DFT results

With r2SCAN+rVV10, we obtain for a C atom (in C6H16HfN2; bonded to 3 H and N; one of 2 alike) of the adsorbed product of the step O-H* + O-Hf(NEtMe)3* → (O)2Hf(NEtMe)2* + HNEtMe (earlier: Hf(NEtMe)4 binds at O-H and loses NEtMe as HNEtMe) on hydroxylated monoclinic HfO$_2$(001) surface (7.6 bridging OH/nm²) (adsorption density 0.95 nm⁻²) (remark: the product may have lower forms) a shortest bond length C-H of 1.09 Å, a longest bond length C-H of 1.10 Å, a bond length C-N of 1.46 Å and a height above the adsorbate-free surface's top heavy atom of 1.7 Å.